Calculated properties

We ran HSE06 on the lanthanum-vacancy pair (LaAl–VO) in sapphire (aluminum(III) oxide) (charge +1, spin 1/2, about C1 symmetry, nucleus: Al with 5 O at 1.74 to 1.98 Å, 3.86 Å from the atom with the most spin) and found that its ²⁷Al nuclear quadrupole coupling constant (NQCC) is 6.47 MHz, its quadrupole asymmetry parameter is 0.68, its Voronoi spin population of the atom is 0.065 electrons, its s contribution to the site's PAW-sphere spin magnetisation is 0.003 electrons, its atomic p spin population ρ$_p$ (PAW sphere) is 0.006 electrons and its integrated d spin density inside the atomic PAW sphere is 0.004 electrons.